Relaxed structures from a DFT study of a free-standing 1.94 nm thick (001) film of Al3Zr (I4/mmm); D023 structure, 13 atomic layers, both faces Al-terminated and cut 2.14 Å above the next Al/Zr layer

They can include metastable forms, forms that only their symmetry keeps from distorting, and reference structures, such as a clean host or a free molecule. Many lattices were held, and may come from another functional.

A film (14 Al and 4 Zr atoms), relaxed in PBEsol:
18
Lattice="3.998 0 0 0 3.998 0 0 0 32.2" pbc="T T F"
Al 1.999 0 7.643
Al 0 1.999 7.643
Al 0 0 9.73
Zr 1.999 1.999 9.772
Al 1.999 0 11.83
Al 0 1.999 11.83
Zr 1.999 1.999 13.851
Al 0 0 13.98
Al 1.999 0 16.1
Al 0 1.999 16.1
Al 1.999 1.999 18.22
Zr 0 0 18.349
Al 1.999 0 20.37
Al 0 1.999 20.37
Zr 0 0 22.428
Al 1.999 1.999 22.47
Al 1.999 0 24.557
Al 0 1.999 24.557

A film (14 Al and 4 Zr atoms), relaxed in r2SCAN:
18
Lattice="3.998 0 0 0 3.998 0 0 0 32.2" pbc="T T F"
Al 1.999 0 7.627
Al 0 1.999 7.627
Al 0 0 9.714
Zr 1.999 1.999 9.77
Al 1.999 0 11.828
Al 0 1.999 11.828
Zr 1.999 1.999 13.85
Al 0 0 13.988
Al 1.999 0 16.1
Al 0 1.999 16.1
Al 1.999 1.999 18.212
Zr 0 0 18.35
Al 1.999 0 20.372
Al 0 1.999 20.372
Zr 0 0 22.43
Al 1.999 1.999 22.486
Al 1.999 0 24.573
Al 0 1.999 24.573
